Calculations on Cd(0001) deposited on ZrMo2(111) with r2SCAN+rVV10 yield a work per unit area to separate the interface into two free surfaces of 3.41 J m⁻², a closest atomic contact across the interface of 2.95 Å and a contact potential of -0.59 eV.
Calculations on Al(111) deposited on ScPO4(110) with r2SCAN+rVV10 (remark: this method failed a lab check: work of separation) yield a work per unit area to separate the interface into two free surfaces of 0.76 J m⁻².